Computed values

## Cu2CdSiS4 (space group I-42m)
r2SCAN meta-GGA results
density: 4.31 g/cm³
energy above competing phases: -16 meV/atom
cohesive energy: 3.81 eV/atom
experimental value: Cu2CdSiS4 (orthorhombic, Pmn21): density 4.27 g/cm³ (X-ray density)